SrIrP [P213], interstitial H / r²SCAN / E_bind (single H interstitial) 0.01 eV / change in cell volume induced by one extra hydrogen atom 2.7 Å^3 / change in the cell's net magnetic moment due to a single hydrogen interstitial 0.00 μB
ThCu4Al8 [No. 139], point defect H_i / r²SCAN / E_bind (single H interstitial) -0.60 eV / change in cell volume induced by one extra hydrogen atom 1.8 Å^3 / change in the cell's net magnetic moment due to a single hydrogen interstitial 0.00 μB
ZrNi4Zn [No. 216], point defect H_i / r²SCAN / E_bind (single H interstitial) -0.37 eV / change in cell volume induced by one extra hydrogen atom 3.9 Å^3 / change in the cell's net magnetic moment due to a single hydrogen interstitial 0.00 μB
Ni2GaGe3 [No. 160], point defect H_i / r²SCAN / E_bind (single H interstitial) -1.00 eV / change in cell volume induced by one extra hydrogen atom 6.5 Å^3 / change in the cell's net magnetic moment due to a single hydrogen interstitial 0.00 μB